Simulation summary

We ran PBEsol on HSE06 geometries on a Te dopant on an O site (Te_O) in bixbyite indium oxide (charge +1, spin 1/2, about C1 symmetry, nucleus: O with 3 In at 2.18 to 2.22 Å and 1 Te at 2.25 Å, 2.25 Å from the atom with the most spin) (remark: this charge is never the stable one) and found that its isotropic ¹⁷O hyperfine constant A_iso is -115 MHz, its ¹⁷O anisotropic HFCC A_aniso (A∥ = A_iso + 2A_aniso) is -30.7 MHz, its oxygen-17 quadrupole coupling constant (QCC) is -4.42 MHz and its net spin within the atom's Voronoi cell is 0.204 electrons.